According to MACE-MPA-0 (machine-learned potential), Sn2Si4C3Ge3 (space group Pmm2) (biaxial ε∥ = -1%, (010) plane) has an E_strained − E_unstrained of 1.743 meV atom⁻¹ and a ⟨σ∥⟩ (tension positive) of -1.579 GPa.

According to PET-MAD-S 1.6 (machine-learned potential), TlSbF6 (thallium hexafluoroantimonate) (space group R-3) has an elastic Debye temperature θD of 177.6 K.

At the PET-OMat-S (machine-learned potential) level, Zn3Pt12Cr (space group P4/mmm) shows an average volume per atom of 15.0 Å^3/atom.

According to r2SCAN+rVV10, Co3PtSe4S4 (space group C2/m) has a ΔHf of -0.40 eV/atom.